Computed values

Task: estimate the vdW-DF2 result for Cs3CoH6 (space group Fm-3m).
Answer: calculated widest gap near the Fermi level 1.727 eV and calculated gap between filled and empty levels 1.727 eV

Task: estimate the r²SCAN result for a (110)-oriented Ti$_{4}$CuGa$_{5}$ surface (space group P4/m) (d$_{slab}$ = 13.1 Å).
Answer: surface energy 2.11 J/m2

Q: What does HSE06+D3(BJ) give for a neutral H vacancy (site 4 of 4) in AgCN4H4 (space group P-1) (40-atom cell, from the pure elements) (remark: doubtful: it includes the strain energy of another functional's geometry)?
A: The defect formation energy is 2.01 eV.

Task: estimate the LDA result for rock-salt InN (space group Fm-3m).
Answer: bulk modulus 181 GPa
When InN (Fm-3m) is measured, the bulk modulus is 163 GPa (rock-salt, high-pressure phase, zero-pressure value, energy-dispersive XRD).